1. cubic La2O3 (space group Ia-3), interstitial F: r²SCAN nearest-neighbour distance d$_{NN}$ of F (neighbour: La), charge -1 2.49 Å